{"compound": "a free-standing (001) film of 6 cation layers cut from antipolar orthorhombic (Pbca) ZrO2", "system": "indexed on a 10.1 × 5.3 × 5.1 Å cell, at -3% biaxial strain, bare", "method": "r2SCAN+rVV10", "remark": "the same calculation in HSE06 missed its lab check; the k-mesh can miss a band edge", "ionisation energy I from bulk Ev (mean of top and bottom faces) [eV]": 7.08}
{"compound": "freestanding HfO2 membrane with (100) faces and 6 cation layers, derived from the centrosymmetric Pbcn polymorph", "system": "planes indexed in a 4.9 × 5.7 × 5.2 Å lattice, strained by -1.5% along both in-plane axes, bare surfaces", "method": "HSE06 on r2SCAN+rVV10 geometries", "remark": "not checked against measurements; the k-mesh can miss a band edge", "two-surface average ionization energy (IE) [eV]": 8.35, "electron affinity χ (two-surface average) [eV]": 2.95, "calculated electronic band gap (counting any surface states) [eV]": 5.39}
{"compound": "freestanding Hf0.5Zr0.5O2 membrane with (001) faces and 6 cation layers, derived from the centrosymmetric Pbcn polymorph", "system": "indices in the a, b, c = 5.0, 5.7, 5.2 Å setting, Hf/Zr alternating plane by plane, adsorbate-free", "method": "r2SCAN+rVV10", "remark": "not checked against measurements; the k-mesh can miss a band edge", "two-surface average ionization energy (IE) [eV]": 6.85, "electron affinity χ (two-surface average) [eV]": 2.75, "calculated electronic band gap (counting any surface states) [eV]": 4.10}